formula & symmetry & method & formation energy [eV/atom] \\
\hline
ZrV2O7 & Pa-3 & r2SCAN+U & -2.79 \\
HfTi2N3 & Immm & r²SCAN & -1.90 \\